Computed values

ωB97M-V//ωB97X-D3(BJ) run on gaseous GaCl2(hmds), name: (bis(trimethylsilyl)amido)dichlorogallium finished: weight of Ga-centered 4s orbitals in the relaxed anion's excess-electron orbital = 33 %, weight of Ga-centered 4p orbitals in the relaxed anion's excess-electron orbital = 28 %, weight of Cl-centered 3p orbitals in the relaxed anion's excess-electron orbital = 21 %, weight of N-centered 2p orbitals in the relaxed anion's excess-electron orbital = 7 %, weight of the relaxed anion's excess-electron orbital outside the span of the occupied free-atom shells = 6 %, excess-electron orbital RMS radius (optimised anion) = 2.1 Å